According to MACE-MPA-0 (machine-learned potential), ZnCd4S2Te3 (space group R3m, rhombohedral) has a softest optical mode frequency at q = 0 (negative if unstable) of 21.95 1/cm.
According to DFT-PBEsol, Y3In3Bi2O14 (space group C2, monoclinic) has a max. Γ phonon freq. (computed cell) of 703.9 1/cm.
According to GLLB-SC, NaLiAu2Pb2Te4 (space group P2, monoclinic) (uniaxial strain ∥ [100]: -3%, transverse dimensions constant) has a computed minimum direct energy gap of 2.184 eV.
According to mBEEF, CdZnSnSe4 (space group I-4) (+2% biaxial strain in the (001) plane) has a computed band-gap energy of 1.41 eV.
According to HISS, Zr2AuAg (space group P4/mmm, tetragonal) has a density of states within about 0.2 eV of the Fermi energy of 0.884 states/eV per atom and a mean magnitude of the group velocity on the Fermi surface of 5.374 10⁵ m/s.
According to HISS, LaCo3Pd2 (space group Cmmm, orthorhombic) has a density of states within about 0.2 eV of the Fermi energy of 0.284 states/eV per atom, a degree of spin polarisation around E_F of -6.05 % and a largest local spin magnetic moment μ_spin of 2.282 Bohr magnetons.
At the PBEsol+DMFT level, Ta2Ru (space group P4/mmm, tetragonal) shows a long-time d-shell moment in the paramagnet (maximum over sites) of 0.115 Bohr magnetons, an instantaneous d-shell moment (maximum over sites) of 1.508 Bohr magnetons and a quasiparticle mass renormalisation of 1.082.
According to WC, Cd3SeTe2 (space group Imm2) has a computed band-gap energy of 0.41 eV.
At the r²SCAN-L level, Y2RhGe (space group Amm2, orthorhombic) shows a computed band-gap energy of 0.00 eV.
According to DFT-HSE06, Sr3Al2MoO9 (space group P-3m1, trigonal) has a computed band-gap energy of 2.63 eV.
According to DFT-HSE06, LiCa4P3N6 (space group Im-3m) (on the lattice of LiCa4B3N6) has a softest optical mode frequency at q = 0 (negative if unstable) of -713.8 1/cm.
According to TM, RhNi2Ag3 (space group P4/mmm, tetragonal) has a volume per atom of 14.1 A^3/atom.
According to DFT (LDA), BiIn2SbTe6 (space group Pm, monoclinic) has a volume per atom of 31.0 A^3/atom.
According to PET-OMat-S+D3(BJ) (machine-learned potential), SbS2 (space group C2, monoclinic) has a volume per atom of 22.7 A^3/atom.
At the DFT (LDA) level, Mg2Hg2ZnS5 (space group R3m) shows a CBM effective mass of 0.09 m_e.
According to rev-vdW-DF2, rock-salt PbSe (space group Fm-3m) (-0.5% biaxial strain in the (110) plane) has a strain energy E_s of 0.483 meV per atom and an average in-plane normal stress (+ tensile, − compressive) of -0.490 GPa.
At the r²SCAN+D4 level, BaSrBiF (space group P4/nmm, tetragonal) shows a computed minimum direct energy gap of 1.115 eV.
At the DFT-r2SCAN level, CsMgRhCl6 (space group P312) shows a softest optical mode frequency at q = 0 (negative if unstable) of 43.21 1/cm, a mean high-frequency relative permittivity of 2.900, a direction-averaged n(0) of 1.703 and an optical anisotropy Δn (n_e − n_o) of -0.146.
According to MS0, Sn2CN4 (space group Aea2, orthorhombic) (remark: doubtful) has a CBM effective mass of 0.59 m_e.
At the DFT-PBEsol level, LiLuTe2 (space group P3m1) shows a direction-averaged n(0) of 2.769 and an optical anisotropy Δn (n_e − n_o) of -0.528.
According to r²SCAN+D3(BJ), MoVS2Se2 (space group P3m1, trigonal) has a density of states within about 0.2 eV of the Fermi energy of 0.135 states/eV per atom, a degree of spin polarisation around E_F of -62.22 % and a largest local spin magnetic moment μ_spin of 0.990 Bohr magnetons.
At the DFT (LDA) level, ScIr2In (space group Fm-3m, cubic) shows a formation energy per atom of -0.67 eV per atom.
At the DFT-r2SCAN level, RuAuBi2O6 (space group R3, rhombohedral) shows a largest local spin magnetic moment μ_spin of 1.610 Bohr magnetons.
At the optB88-vdW level, RuFeO3 (space group Amm2, orthorhombic) (remark: not the ground state; doubtful: it includes the strain energy of another functional's geometry) shows a formation energy per atom of -0.94 eV per atom.
At the LDA+U level, Cd3Zn2SSe4 (space group R3m) shows a hole effective mass (harmonic mean over directions) of 0.250 m_e.
At the DFT-PBEsol level, BaSrZnCd3Al2Si2 (space group P1) shows a formation energy per atom of -0.28 eV per atom.
According to DFT-r2SCAN, BeInAlTeSe3 (space group P1, triclinic) (under 1.5 GPa) has a volume per atom of 25.2 A^3/atom.
At the DFT-r2SCAN level, GdSbO4 (space group P2/c, monoclinic) shows a net magnetic moment μ of 1.17 μB/atom.
According to DFT-PBEsol, Sc3RuAg2 (space group P4/mmm, tetragonal) (uniaxial strain ∥ [001]: +2%) (remark: without LO-TO splitting) has a highest Γ-point phonon frequency of 286 1/cm.
According to MACE-MPA-0 (machine-learned potential), ScPtPdIn (space group F-43m, cubic) (-3.6% (111) biaxial strain, out-of-plane dimension fixed) (remark: without LO-TO splitting) has a highest Γ-point phonon frequency of 233 1/cm.
According to DFT-r2SCAN, Sn7S2Se2Te3 (space group C2/m) has a cell parameter a of 19.14 angstrom, a b-axis length of 4.307 angstrom, a unit-cell edge length c of 10.49 angstrom, a ρ of 5.931 g/cm3, a mean nearest-neighbour distance of 2.942 angstrom and a ∠(a, c) of the conventional cell of 111.5 °.
According to optB86b-vdW, L12 Pt3Pd (with the lattice vectors of Pt3Ag) (remark: doubtful) has a mean magnitude of the group velocity on the Fermi surface of 2.732 10⁵ m/s.